Calculated properties

Within r²SCAN, oxygen vacancy near the a-La2O3/a-SiO2 interface (at a depth of 3.1 Å in amorphous La2O3 from interface 1, 4-fold coordinated by La) (remark: one site in one model; the glass itself may hold the carrier; a charge may be bound only by the small cell; the same calculation in HSE06 missed its lab check) is found to have a Fermi level above the amorphous La2O3 VBM at which charge states 0 and -1 have equal formation energy of 3.62 eV.